First-principles data

Formula & Symmetry & Case & Functional & Mean distance to the nearest neighbour [Å] & Shortest distance from Zn to its first shell of neighbours [Å] & Longest distance from Zn to its first shell of neighbours [Å] \\
\hline
Mg6ZnO7 & C2/m & +1% biaxial strain in the (100) plane, other dimensions held & PBEsol & 2.117 & 2.147 & 2.150 \\